DFT results

WC gives CoPtW2 in Pmmm (lattice fixed to that of W2IrPt) a density of states within about 0.2 eV of the Fermi level of 0.784 states/eV per atom, a mean Fermi velocity of 3.208 10⁵ m/s, a spin polarisation near the Fermi level of 23.15 % and a largest spin moment on one atom of 0.374 μB.
HISS predicts that Co3CuIn2 in P3m1 has a density of states within about 0.2 eV of the Fermi level of 0.182 states/eV per atom, a spin polarisation near the Fermi level of 22.62 % and a largest spin moment on one atom of 2.364 μB.
DFT-LDA gives Al2AsGa2N3 in P3m1 (uniaxially strained by -3.6% along [0001], zero transverse strain) a density of states within about 0.2 eV of the Fermi level of 0.085 states/eV per atom.
SCAN+rVV10 predicts that RuS4Sr2 in I4/mmm has a density of states within about 0.2 eV of the Fermi level of 0.627 states/eV per atom.
r2SCAN meta-GGA gives MoSnTe4 in Cm a density of states within about 0.2 eV of the Fermi level of 0.523 states/eV per atom.
r2SCAN+SOC predicts that NbWMoS6 in Cm has a density of states within about 0.2 eV of the Fermi level of 0.298 states/eV per atom.
r2SCAN+rVV10 predicts that Ag3Al2Sr in P6/mmm (uniaxially strained by +3% along [0001], zero transverse strain) has a density of states within about 0.2 eV of the Fermi level of 0.433 states/eV per atom and a uniaxial stress, positive in tension of 3.762 GPa.
HSE06 hybrid DFT predicts that CN3Nb3Ti in P3m1 (biaxially strained by -0.8% in the (0001) plane) has a density of states within about 0.2 eV of the Fermi level of 0.311 states/eV per atom.
HISS gives Cr3Si-type triniobium aluminide a density of states within about 0.2 eV of the Fermi level of 1.227 states/eV per atom.
DFT (PBEsol) predicts that Fe3GaCd2 in P4/mmm (on the lattice of Fe3GaAl2) (remark: doubtful) has a density of states within about 0.2 eV of the Fermi level of 0.926 states/eV per atom, a spin polarisation near the Fermi level of -65.42 %, a magnetocrystalline anisotropy (positive for an easy axis) of 0.063 meV/atom and a magnetocrystalline anisotropy per volume (positive for an easy axis) of 0.868 MJ/m³.
MS0 gives Ni3V2 in I4/mmm a density of states within about 0.2 eV of the Fermi level of 0.934 states/eV per atom.
DFT (PBEsol) gives NbPt8Ta in Cmmm (remark: doubtful: the average over energy may be far from the value at the Fermi level itself, and can even change the other way) a density of states within about 0.2 eV of the Fermi level of 1.181 states/eV per atom.
DFT (PBEsol) predicts that Fe7Co3 in P3m1 (remark: doubtful: it relaxed to a cell whose proportions differ from the given one's by over 8%) has a density of states within about 0.2 eV of the Fermi level of 1.229 states/eV per atom, a spin polarisation near the Fermi level of -3.17 % and a largest spin moment on one atom of 1.491 μB.
HSE12s predicts that NiAgCu2 in P2/m (+2% biaxial strain in the (100) plane, other dimensions held) has a density of states within about 0.2 eV of the Fermi level of 0.278 states/eV per atom and a mean Fermi velocity of 9.297 10⁵ m/s.
AM05 predicts that CrPb2 in P6222 has a density of states within about 0.2 eV of the Fermi level of 0.662 states/eV per atom, a spin polarisation near the Fermi level of 2.20 % and a largest spin moment on one atom of 3.861 μB.
BLYP gives Ag2Ni7 in P-62m a density of states within about 0.2 eV of the Fermi level of 1.700 states/eV per atom, a spin polarisation near the Fermi level of -80.65 % and a largest spin moment on one atom of 0.734 μB.
DFT-LDA predicts that Fe2Pt3Ni2 in Cm (-3% biaxial strain in the (010) plane) has a density of states within about 0.2 eV of the Fermi level of 1.175 states/eV per atom, a spin polarisation near the Fermi level of -25.67 % and a largest spin moment on one atom of 2.720 μB.
DFT (PBEsol) predicts that RuPt2NiAl4 in Cmmm (+2% biaxial strain in the (010) plane) has a density of states within about 0.2 eV of the Fermi level of 0.455 states/eV per atom, an energy relative to the unstrained cell of 4.213 meV/atom and a mean in-plane stress, positive in tension of 1.708 GPa.
DFT (PBEsol) gives Al4FeGa2Sc2 in I4/mmm a density of states within about 0.2 eV of the Fermi level of 0.511 states/eV per atom, a shear modulus (Hill average) of 49.29 GPa, a Young's modulus (Hill average) of 126.0 GPa, an elastic constant C11 of 170.2 GPa, an elastic constant C12 of 54.37 GPa and an elastic constant C13 of 53.96 GPa.
rMS-RPBEl predicts that CoFeV2 in P4/mmm has a density of states within about 0.2 eV of the Fermi level of 1.032 states/eV per atom, a mean Fermi velocity of 2.335 10⁵ m/s, a spin polarisation near the Fermi level of 65.19 % and a largest spin moment on one atom of 1.368 μB.
TM gives Ge2IrNi in P21/m a density of states within about 0.2 eV of the Fermi level of 0.352 states/eV per atom.
DFT-LDA gives TiCo3 in Fm-3m a density of states within about 0.2 eV of the Fermi level of 2.108 states/eV per atom, a mean Fermi velocity of 1.119 10⁵ m/s, a spin polarisation near the Fermi level of -81.60 % and a largest spin moment on one atom of 1.390 μB.
HSE12s gives PdRuTi6 in Pm-3 a density of states within about 0.2 eV of the Fermi level of 0.906 states/eV per atom.
vdW-DF-C09 predicts that Cu4Zn5 in I4/mmm has a density of states within about 0.2 eV of the Fermi level of 0.209 states/eV per atom.
DFT (PBEsol) predicts that Ba3Ge2Pb2Zn2 in Cm (lattice fixed to that of Ba3Zn2Sn2Pb2) has a density of states within about 0.2 eV of the Fermi level of 0.229 states/eV per atom.
DFT-LDA predicts that LiPt4Sc5 in P4/mmm ((001) in-plane biaxial strain of -2.4%, no out-of-plane cell relaxation) has a density of states within about 0.2 eV of the Fermi level of 0.814 states/eV per atom.
DFT-LDA gives indium(I) selenide (In2Se) in Fmm2 (under 3 GPa) a density of states within about 0.2 eV of the Fermi level of 0.294 states/eV per atom and a mean Fermi velocity of 9.194 10⁵ m/s.
DFT-LDA predicts that Co2NiPt in Pmmm has a density of states within about 0.2 eV of the Fermi level of 1.131 states/eV per atom, a mean Fermi velocity of 2.781 10⁵ m/s, a spin polarisation near the Fermi level of -66.67 %, a shear modulus (Hill average) of 130.5 GPa, a Young's modulus (Hill average) of 337.1 GPa and a largest spin moment on one atom of 1.683 μB.
HSE06 hybrid DFT predicts that CaPt2ZnGe in P4/nmm has a density of states within about 0.2 eV of the Fermi level of 0.378 states/eV per atom, an elastic constant C11 of 129.2 GPa, an elastic constant C12 of 65.09 GPa, an elastic constant C13 of 103.2 GPa, an elastic constant C33 of 181.9 GPa and an elastic constant C44 of 41.82 GPa.
mBEEF gives Cr5Si in P-3m1 a density of states within about 0.2 eV of the Fermi level of 0.797 states/eV per atom.
r2SCAN meta-GGA gives Ti2Co3Cu2 in R3m a density of states within about 0.2 eV of the Fermi level of 0.777 states/eV per atom, a spin polarisation near the Fermi level of -13.24 % and a largest spin moment on one atom of 1.992 μB.
rSCAN gives TmAl2 in Fd-3m (remark: doubtful) a density of states within about 0.2 eV of the Fermi level of 2.695 states/eV per atom.